According to harmonic transition-state theory on r²SCAN+rVV10//rev-vdW-DF2, HN(CH3)2* → CH3NHCH2* + H* on Cu(111) (remark: the same calculation in rev-vdW-DF2 missed its lab check on barriers) has a log10 of the forward rate coefficient in s⁻¹ at 200 °C of 0.5, a log10 of the forward rate coefficient in s⁻¹ at 300 °C of 2.8, a log10 of the forward rate coefficient in s⁻¹ at 400 °C of 4.4, a log10 of the reverse reaction rate per site in s⁻¹ at unit coverages and 300 °C of 8.1 and a log10 of the reactive sticking coefficient at 300 °C of -5.2.